Computed values

Formula, Space group, System, Method, Remark, Result
Ga2Sc6N, Fm-3m, "(111) face, 5.0 Å film", SOGGA, -, electronic DOS in a window of about ±0.2 eV centered on the Fermi energy 1.353 states/eV per atom
Ga3NiRh2Hf3, P-62m, -, DFT (PBEsol), -, electronic DOS in a window of about ±0.2 eV centered on the Fermi energy 0.508 states/eV per atom
InRh2Fe, Fm-3m, "(110) face, 8.7 Å film", hybrid DFT (HSE06), -, electronic DOS in a window of about ±0.2 eV centered on the Fermi energy 0.357 states/eV per atom; spin polarization ratio near the Fermi energy -3.34 %; maximum site-projected spin moment 3.711 μ_B
Rh2AgSn2, -, "(100) film, about 11 Å thick (on the ordered crystal's own axes), with Co for the outermost Rh", DFT (LDA), -, electronic DOS in a window of about ±0.2 eV centered on the Fermi energy 0.690 states/eV per atom; spin polarization ratio near the Fermi energy -23.77 %; maximum site-projected spin moment 1.097 μ_B
CuPd2Pt, Cmcm, "(110) face, 10.8 Å film", hybrid DFT (HSE06), doubtful, electronic DOS in a window of about ±0.2 eV centered on the Fermi energy 0.757 states/eV per atom
AuPdCa2, -, "thin (010)-oriented layer, about 9 Å thick (on the ordered crystal's own axes), with Zn for the outermost Au", DFT (r2SCAN), -, electronic DOS in a window of about ±0.2 eV centered on the Fermi energy 0.461 states/eV per atom
PtB, P-3m1, "(11-20) surface, 9.2 Å film", DFT (r2SCAN), -, electronic DOS in a window of about ±0.2 eV centered on the Fermi energy 0.263 states/eV per atom
VZr2S4Te2, Cm, "free-standing 2D crystal, 1 layer", rVV10, -, electronic DOS in a window of about ±0.2 eV centered on the Fermi energy 0.490 states/eV per atom; spin polarization ratio near the Fermi energy 77.69 %; maximum site-projected spin moment 1.216 μ_B
MoRu2Al, -, "(110) film, about 8 Å thick, with Co for the outermost Ru", hybrid DFT (HSE06), -, electronic DOS in a window of about ±0.2 eV centered on the Fermi energy 0.385 states/eV per atom; spin polarization ratio near the Fermi energy -17.18 %; maximum site-projected spin moment 1.841 μ_B
AuSr2, Pnnm, "(001) face, 4.5 Å film", DFT (r2SCAN), -, electronic DOS in a window of about ±0.2 eV centered on the Fermi energy 0.852 states/eV per atom
Sc3PtGa2Al3, P-62m, -, r²SCAN+D3(BJ)-ATM, -, electronic DOS in a window of about ±0.2 eV centered on the Fermi energy 0.246 states/eV per atom
OsO2Cl2, I4/mmm, "free-standing 2D crystal, 2 layers", DFT (LDA), doubtful, electronic DOS in a window of about ±0.2 eV centered on the Fermi energy 1.011 states/eV per atom; maximum site-projected spin moment 0.000 μ_B